[r2SCAN meta-GGA] Sc2HfC2 (space group #164): cell volume per atom = 16 Å³/atom